## Mg16Cd7Sb2Te23 (space group P1)
HSEsol results
calculated band gap: 1.9 eV